DD-PBE0 on HSE06 geometries run on monoclinic HfO2, In at the Hf position next to Zr at the Hf position (InHf–ZrHf), charge +1, spin 1, about C1 symmetry, nucleus: Hf with 7 O at 2.07 to 2.19 Å, 3.71 Å from the atom with the most spin (remark: the isotropic part lacks core polarization) finished: isotropic hyperfine coupling constant of ¹⁷⁷Hf = -10.9 MHz, dipolar ¹⁷⁷Hf hyperfine coupling constant T (A∥ = a_iso + 2T) = 0.36 MHz
DD-PBE0 on HSE06 geometries run on HfZrO4 (Pc), Mg at the Hf position next to Y at the Hf position (MgHf–YHf), polar orthorhombic phase, Hf and Zr in alternate (001) planes, charge 0, spin 1/2, about C1 symmetry, nucleus: Hf with 8 O at 2.04 to 2.63 Å, 2.63 Å from the atom with the most spin (remark: a lower, rearranged state exists; the isotropic part lacks core polarization) finished: isotropic hyperfine coupling constant of ¹⁷⁷Hf = -9.82 MHz, dipolar ¹⁷⁷Hf hyperfine coupling constant T (A∥ = a_iso + 2T) = -0.43 MHz